Computed values

Formula; Symmetry; Functional; Energy of formation [eV per atom]
CoNiSi2Sb2; R3m, No. 160; DFT-PBE; -0.05